Compound & Symmetry & System & Functional & Remark & Result \\
\hline
cyclo[CH$_{2}$CH$_{2}$CH$_{2}$CH$_{2}$CH$_{2}$]* -> cyclo[CH$_{2}$CH$_{2}$CH$_{2}$CH$_{2}$CH]* + H* on Al-terminated NiAl(100) & - & - & harmonic transition-state theory on rev-vdW-DF2 & this method missed its lab check on barriers & log10 of the forward rate constant in s⁻¹ at 200 °C 4.6; log10 of the forward rate constant in s⁻¹ at 300 °C 5.8; log10 of the forward rate constant in s⁻¹ at 400 °C 6.7; log10 of the reverse reaction rate per site in s⁻¹ at unit coverages and 300 °C 0.3; log10 of the reactive sticking coefficient at 300 °C -6.4 \\
bare AlN(10-10) & - & ordered monolayer of the alcohol C18H38O (R-OH → RO* + H*, R = octadecyl, H* on a surface anion), 2.59 molecules per nm², 2 per cell & BEEF-vdW on rev-vdW-DF2 geometries & not checked against measurements & average reaction energy per adsorbate (uncoated surface and gas as reference, negative = favourable) -4.15 eV \\
unsupported (111) nanosheet comprising 6 cationic layers of m-ZrO$_{2}$ (P21/c) & - & bare, doped with 2 Al for Zr and 1 O vacancy per 49 Å² cell, dopants in the second cation layer & r²SCAN+rVV10 & not checked against measurements & effective coordination number averaged over Al sites 4.55; average length of the bonds formed by aluminum 1.840 angstrom; average net Bader charge per Al atom 2.50 e; shortest Al–Al distance 3.19 angstrom; shortest Al–V_O distance 2.70 angstrom; average change in the vectors between bonded atoms far from any dopant 0.01 angstrom \\
In-Zn-O in the amorphous phase (In:Zn at. ratio 1:3) & - & Zn atom (neighbours O at 1.99, 2.00 and 2.02 Å; H at 1.55 Å; nearest metal Zn at 2.93 Å; 1.55 Å from the defect) at interstitial H (charge -1; as H on metal; nearest metals Zn at 1.5 Å, Zn at 1.8 Å, Zn at 2.1 Å, Zn at 2.7 Å and Zn at 3.1 Å) & r²SCAN & not checked against measurements; a learned potential made the glass; usually not the lowest form at this charge; without the cell's charged background, about 0.2 eV higher per unit of positive charge; with the core hole its sign may differ & initial-state contribution to the Zn 1s binding energy shift from the average over Zn atoms in the defect-free film 0.34 eV; initial-state chemical shift of the Zn 1s XPS binding energy from the same atom's defect-free value 0.11 eV \\
cubic yttrium oxide & - & complex formed by a Zr dopant on an Y site and a Ge dopant on an Y site (Zr$_{Y}$–Ge$_{Y}$), charge +1, spin 1/2, on the Y site with 6 O at a mean 2.28 Å and the Y site with 6 O at a mean 2.28 Å, about C1 symmetry, nucleus: O with 1 Zr at 2.00 Å and 2 Y at 2.21 to 2.30 Å, 3.04 Å from the atom with the most spin & DD-PBE0 on HSE06 geometries & this charge is never the stable one; the sign means little, as η is near 1 & C$_{Q}$(¹⁷O) -0.97 MHz \\
Hf(N(CH3)2)3(NH2)Cp adsorbed on Hf/N-terminated HfN(100) & - & - & rev-vdW-DF2 & - & net Bader charge of the adsorbate -1.16 e; work function change upon adsorption at one adsorbate per 1.54 nm² -0.19 eV; top harmonic vibrational frequency of the adsorbed species 3420 cm^-1 \\
ZB indium phosphide & - & complex formed by a vacancy on the In sublattice and a Se dopant on a P site (V$_{In}$–Se$_{P}$), in its lowest form at each charge & HSE06 & - & ΔE$_{f}$ (q = -1, E$_{F}$ = E$_{VBM}$) at a hydrostatic volume change ΔV/V$_{0}$ = -1.5% -75 meV; ΔE$_{f}$ (q = -1, E$_{F}$ = E$_{VBM}$) at a hydrostatic volume change ΔV/V$_{0}$ = +1.5% 50 meV; ΔE$_{f}$ at -2% biaxial strain in the (001) plane, lowest-energy defect orientation, q = -1, E$_{F}$ = E$_{VBM}$ -221 meV; ΔE$_{f}$ at +2% biaxial strain in the (001) plane, lowest-energy defect orientation, q = -1, E$_{F}$ = E$_{VBM}$ -108 meV; E$_{form}$(ε = -1%) − E$_{form}$(ε = 0), uniaxial σ ∥ [110], q = -1, E$_{F}$ = E$_{V}$, lowest-energy orientation -94 meV; E$_{form}$(ε = +1%) − E$_{form}$(ε = 0), uniaxial σ ∥ [110], q = -1, E$_{F}$ = E$_{V}$, lowest-energy orientation -30 meV \\
wurtzite GaN & P63mc & Li on Ga's site next to P on N's site, in its lowest form at each charge & r²SCAN & not checked against measurements & lowest principal value of the force dipole tensor at defect charge q = -2, Fermi level at the top of the valence band (positive when it dilates the crystal) 15.3 eV; elastic dipole P$_{mid}$ (intermediate eigenvalue, positive for outward expansion of the crystal), charge -2, E$_{F}$ = VBM 15.3 eV; largest eigenvalue of the defect force-dipole tensor at charge -2, with the Fermi level at the valence band edge (positive when the defect expands the lattice) 18.8 eV \\